Formula & Symmetry & Case & experiment & Functional & Theoretical electronic band gap [eV] \\
\hline
ordered Hf$_{0.5}$Zr$_{0.5}$NbN$_{2}$ & Pmmm, #47 & biaxial ε$_{∥}$ = +1.5%, (100) plane & - & PBE & 0.00 \\
SnPtS4 & P2/m & +2% biaxial strain in the (100) plane & - & GW (G0W0 from PBE) & 1.27 \\
InS & - & 2D sheet & - & HSE06@PBE & 2.77 \\
Fe$_{7}$Co$_{4}$Mn$_{3}$ & P4/mmm, #123 & - & - & PBEsol & 0.00 \\
Mg$_{10}$TlAs & Amm2, #38 & - & - & r2SCAN+rVV10 & 0.00 \\
ordered Mg$_{0.5}$Hg$_{0.5}$Cl$_{2}$ & P$\bar{4}$m2, #115 & pressure: 4 GPa & - & B3LYP & 3.64 \\
Ir$_{2}$RhNiAl$_{4}$ & P4mm, #99 & - & - & PBEsol & 0.00 \\
ZnGeO$_{2}$ & Cmc2$_{1}$, #36 & pressure: 4.5 GPa & - & GW (G0W0 from PBE) & 2.31 \\
Ag$_{2}$Cu$_{2}$PF & P4mm, #99 & pressure: 20 GPa & - & LDA & 0.00 \\
Zr$_{4}$LiAlC$_{2}$ & P$\bar{6}$m2, #187 & - & - & PBEsol & 0.00 \\
Al2PAs & R3m & +3.6% biaxial strain in the (0001) plane, other dimensions held & - & PBEsol & 1.33 \\
Al$_{2}$Cu & P4/mmm, #123 & pressure: 9 GPa & Al2Cu (Al2Cu type, I4/mcm) at ambient pressure: band gap 0 eV (a metal, no gap) & PBE & 0.00 \\